- AsIn₂Sb in No. 115: DFT-PBEsol formation energy -0.11 eV per atom